| Formula | Space group | System | Method | Remark | Result |
|---|---|---|---|---|---|
| NbRuO4 | P-421m, tetragonal | Se substitutional on O (SeO) (next to 1 Nb and 2 Ru), 1/16 substitution | r2SCAN+D3(BJ)-ATM | - | DOS near EF (about ±0.4 eV) 0.332 states/eV per atom |
| BiZnBaSb | I4/mmm, tetragonal | (100) slab, 11.3-Å-thick slab | HSE06 | - | theoretical band gap 0.00 eV |
| CoZrSi3 | Cmmm, orthorhombic | - | PBEsol | without LO-TO splitting | highest Γ-point phonon frequency 518 1/cm |
| Sn2AuNi2Sb2 | R-3m, rhombohedral | (10-11) slab, 11.0-Å-thick slab | OFR2 | - | workfunction 4.30 eV |